Pd5Te in C2/m was studied in DFT (r2SCAN), where its bulk modulus equals 162 GPa.
Ba$_{2}$O$_{6}$Os in P-3m1, #164 was studied in DFT (r2SCAN), where its bulk modulus equals 88 GPa.